Q: What does r²SCANh give for B3O8Rb2Sb (space group P21/c)?
A: The εs is 6.6.

Task: estimate the r2SCAN result for Ba2Zn3Al (space group P-6m2) (remark: the magnetic order is undecided).
Answer: net magnetic moment μ 0.02 μB per atom

Task: estimate the r²SCAN+rVV10 result for Ba3LaO4 (space group R-3m).
Answer: modulus of elasticity in shear 44 GPa and modulus of elasticity 115 GPa

Q: What does r²SCAN+rVV10 give for BiO6VZn2 (space group Pnma)?
A: The largest longitudinal-mode acousto-optic figure of merit is 11.26 10⁻¹⁵ s³/kg, the maximum n⁷p²/(ρv) for Brillouin scattering is 452 10⁻⁹ m² s/kg, the dn_avg/dP is 7.54 10⁻³ per GPa and the maximum stress-optic constant C is 8.90 per TPa.

Q: What does AMSET without the carriers' screening of phonons (r²SCAN's bands fitted to HSE06's, with spin-orbit coupling) give for Lu6O12W (space group R-3) (temperature: 900, bands: hse06, carriers: electrons, doping: 19)?
A: The thermoelectric power from AMSET for 10¹⁹ electrons/cm³ at 900 K is -601 uV/K, the AMSET-calculated power factor (PF) at 900 K, maximised over electron concentration is 0.2 μW/(cm K²), the AMSET-calculated best-axis power factor (PF) at 900 K, maximized over electron concentration is 0.4 μW/(cm K²), the thermoelectric power factor (PF) anisotropy ratio, best/worst axis, with electron doping optimised for the best axis (AMSET, T = 900 K) is 2.1 and the peak n-type ZT at 900 K with an assumed lattice thermal conductivity is 0.02.

Task: estimate the r2SCAN result for CdMnO6Sn2 (space group R3).
Answer: B0 155 GPa

Q: What does isotropic Eliashberg theory in r²SCAN give for NiTi2Zr (space group Cmcm) (spin-orbit: if heavy)?
A: The isotropic Eliashberg Tc (r2SCAN, SOC-corrected where applicable) is 6.2 K.

Task: estimate the r2SCAN result for In2N2Ti3Zr (space group P3m1).
Answer: phonon mean free path at 50% cumulative lattice thermal conductivity at room temperature (BTE, r2SCAN) 35.6 nm and Γ_4ph/Γ_total of heat-carrying phonons at room temperature (r2SCAN, BTE) 6.0 %

Task: estimate the Meep, on r²SCAN result for Fe2PdAl2B2 (space group Cmmm).
Answer: image contrast of the mask's dense lines 97.2 % and mask's best-focus shift between two pitches 5.5 nm

Task: estimate the AMSET without the carriers' screening of phonons (r²SCAN's bands fitted to HSE06's, with spin-orbit coupling) result for In2Se4Zn (space group I-4).
Answer: electron mobility at 600 K (AMSET) 114 cm2/V·s, AMSET-calculated power factor (PF) at 600 K, maximised over electron concentration 4.2 μW/(cm K²), thermoelectric power from AMSET for 10¹⁹ electrons/cm³ at 600 K -170 uV/K, peak n-type ZT at 600 K with an assumed lattice thermal conductivity 0.21, AMSET-calculated n-type mobility at 600 K along the axis with the second-highest mobility 119 cm2/V·s and inverse electron lifetime due to polar phonons in the impurity-free crystal at 600 K 84.2 per ps

Task: estimate the BSE on r²SCAN result for Br2F4GeRb2 (space group I4/mmm).
Answer: linear dichroism in F K-edge XAS 2.24 Mb and redshift of the first fluorine K-edge peak from the conduction band onset by the Bethe-Salpeter equation 3.0 eV

Q: What does DD-RSH-CAM with spin-orbit coupling give for chalcopyrite AlCuS2 (space group I-42d)?
A: The theoretical band gap Eg is 3.90 eV.
Measurements on it find a band gap of 3.5 eV (chalcopyrite, direct).

Task: estimate the r2SCAN result for Ca3F2Sn (space group Cmcm).
Answer: theoretical density 3.35 g/cc, ΔE vs. competing phases 8 meV per atom and cohesive energy 4.38 eV atom⁻¹

Q: What does Boltzmann equation in r²SCAN+U give for MnZrO3 (space group R3c) (remark: without scattering by spins)?
A: The ratio of maximum to minimum directional lattice thermal conductivity at room temperature from the Boltzmann transport equation with r2SCAN+U is 1.10, the minimum over directions of the lattice thermal conductivity κl at room temperature from Boltzmann transport using r2SCAN with a Hubbard U correction is 6.93 W/mK and the average lattice thermal conductivity at room temperature (r2SCAN+U) is 7.17 W/mK.

Task: estimate the r2SCAN result for ZnAs2 (space group P21/c).
Answer: theoretical density 5.12 g/cc, ΔE vs. competing phases -92 meV per atom and cohesive energy 2.62 eV atom⁻¹
Measurements on ZnAs2 (P21/c) find a density of 5.08 g/cm³.

Task: estimate the r2SCAN result for a (131)-oriented surface of CoMn6Os (space group Cmmm).
Answer: surface energy 2.26 J m⁻²

Task: estimate the perturbation theory (r²SCAN) result for trigonal Te (space group P3121).
Answer: optical dielectric constant (AMSET input) 32.8

Q: What does r²SCAN+rVV10 give for SnNb2O6 (space group C2/c)?
A: The net magnetic moment μ is 0.00 μB per atom.

Q: What does r2SCAN give for MnPd7 (space group Fm-3m)?
A: The site magnetic moment (max.) is 4.27 μB, the volume magnetization μ0M is 0.63 T, the absolute DOS spin polarization at EF is 56 % and the energy by which FM order is favored over the best competing order is 24 meV per magnetic atom.

Task: estimate the r2SCAN result for Ag2O3S (space group P21/c).
Answer: εs 9.5

Task: estimate the r²SCAN+rVV10 result for Ta2Te9 (space group P-1).
Answer: theoretical density 6.96 g/cc and cohesive energy 3.81 eV atom⁻¹

Task: estimate the r2SCAN result for MgZr8 (space group Cmcm).
Answer: modulus of elasticity in shear 41 GPa and modulus of elasticity 107 GPa

Q: What does r2SCAN give for Sc2Mg2Ti (space group I4/mmm)?
A: The mean atomic volume is 22.3 Å³/atom.

Q: What does r²SCAN+rVV10 give for NbO6Ti2 (space group P42/mnm)?
A: The theoretical density is 4.84 g/cc, the ΔE vs. competing phases is 6 meV per atom, the cohesive energy is 6.94 eV atom⁻¹ and the electronic DOS g(EF) is 0.34 per eV per atom.

Q: What does r2SCAN give for Al6Fe5Mn (space group C2/m)?
A: The mean atomic volume is 12.7 Å³/atom.

Task: estimate the r2SCAN result for Ge5SbY8 (space group I-4).
Answer: mean atomic volume 25.3 Å³/atom

Q: What does r2SCAN give for HgTi (space group P4/mmm)?
A: The theoretical density is 11.09 g/cc, the ΔE vs. competing phases is -29 meV per atom, the cohesive energy is 2.70 eV atom⁻¹ and the electronic DOS g(EF) is 0.67 per eV per atom.

Task: estimate the r²SCANh result for Ag2Ga2SSe3 (space group C2).
Answer: mean atomic volume 23.9 Å³/atom

Task: estimate the r2SCAN result for Ca3IrO6 (space group R-3).
Answer: site magnetic moment (max.) 1.22 μB, volume magnetization μ0M 0.00 T and energy by which FM order is favored over the best competing order -22 meV per magnetic atom

Q: What does AMSET without the carriers' screening of phonons (r²SCAN's bands fitted to HSE06's, with spin-orbit coupling) give for CdHg2S4Zn (space group I-4) (temperature: 600, bands: hse06, carriers: electrons, doping: 19)?
A: The electron mobility at 600 K (AMSET) is 92 cm2/V·s, the AMSET-calculated n-type mobility at 600 K along the axis with the second-highest mobility is 91 cm2/V·s, the Fröhlich scattering fraction for electrons in the impurity-free crystal at 600 K is 96 %, the inverse electron lifetime due to polar phonons in the impurity-free crystal at 600 K is 117.4 per ps, the μe (n = 10¹⁹ cm⁻³, 600 K, AMSET) is 76 cm2/V·s and the electrical conductivity at an electron concentration of 10¹⁹ cm⁻³ and 600 K (AMSET) is 122 S/cm.

Q: What does r²SCAN+D4 give for Sb4Se2Te (space group R-3m)?
A: The theoretical density is 6.16 g/cc, the ΔE vs. competing phases is 38 meV per atom and the electronic DOS g(EF) is 0.02 per eV per atom.

Task: estimate the r²SCAN+U result for Na2Ni3O5 (space group P-1).
Answer: B0 139 GPa